DFT results

When a H interstitial defect adjacent to an O interstitial defect in β-silicon nitride (N↑ − N↓ equivalent to 0 μB at q = +1 and 1 μB at q = 0) is calculated with hybrid DFT (HSE06) (remark: one charge is never the lowest (negative U); the carrier changes its orbital on the way; such barriers missed their lab check, and real ones can be far lower), the classical activation energy for hole capture at charge 0, from the CC diagram is 0.48 eV. We ran HISS on a N dopant on an O site in β-gallium(III) oxide (#12) (3-fold Ga-coordinated O site, mean distance 1.87 Å, total magnetic moment 0 μB for q = +1 and 1 μB for q = 0) (remark: a lower electronic state was found; one vibration describes it poorly; from an extrapolated curve; such barriers missed their lab check, and real ones can be far lower) and found that its classical electron-capture energy barrier from the crossing of the configuration-coordinate curves, initial charge +1 is 0.17 eV and its activation barrier for capture of an electron at charge +1, Marcus model is 0.01 eV.